Computed values

With r2SCAN, we obtain for LiPbLuO4 (space group Cc) a mass density of 8.90 g/cm3 and a cohesive energy of 5.08 eV per atom.